Calculated properties

Crystal	Space group	Functional	Remark	Highest Γ-point phonon frequency [cm^-1]
Pt5 Rh6 Ta1	Cmmm	DFT-PBEsol	without LO-TO splitting	218
Ba1 Ca1 Sr4	P4/mmm	DFT-PBEsol	without LO-TO splitting	132
Hf5 Ni1 Ru4	P4/mmm	MACE-MPA-0 (machine-learned potential)	without LO-TO splitting	200
CrCo4	I4/m	MEAM (force field)	without LO-TO splitting	246
Rh3 Sn1	Pm3̄m	PET-OMAD-S (machine-learned potential)	without LO-TO splitting	222
Ag2 In3 La3 Rh1	P6̄2m	PET-OMAD-S (machine-learned potential)	without LO-TO splitting	159
Cl6 Mn1 Rb1 V1	P312	DFT-PBEsol	without LO-TO splitting	317
Sc6As5Se	C2/m	PET-MAD-S 1.6 (machine-learned potential)	without LO-TO splitting	259